[PET-OMat-S (machine-learned potential)] CoAu5In2Bi2 [P3m1]: formation energy from the elements = 0.02 eV/atom